Calculated properties

Crystal  Case  Theory  Remark  Adsorption energy (negative if bound) [eV]
NO adsorbed on chlorinated rutile TiO2(110), with 2.6 terminal Cl and 2.6 bridging Cl per nm²  coverage 0.87 per nm², intact  r2SCAN+rVV10  not checked against measurements; depends on the slab's thickness  -0.56
SiH2I2 adsorbed on Si0.5Ge0.5(100), with OH on each dimer's Si and H on its Ge, on alternate sides of the row  coverage 0.82 per nm², intact  HSE06-D3//r2SCAN+rVV10  not checked against measurements; one random arrangement of the alloy; at best metastable, as a reacted form is lower in r2SCAN+rVV10  -0.73
NiCp2 adsorbed on bare monoclinic HfO2(-111)  molecular adsorption, coverage 0.76 nm⁻²  ωB97M-V//r2SCAN+rVV10  not checked against measurements  -1.11
CHF₃ on the bare GaAs(110) surface  molecular adsorption, coverage 0.74 nm⁻²  r2SCAN+rVV10  this method missed its lab check  -0.30